tetragonal SnCaSe2F (P4/nmm)
functional: r2SCAN+rVV10
elastic tensor component C11: 123 GPa
elastic tensor component C12: 37.4 GPa
elastic tensor component C13: 25.7 GPa
elastic tensor component C33: 57.2 GPa
elastic tensor component C44: 14.3 GPa
elastic tensor component C66: 40.0 GPa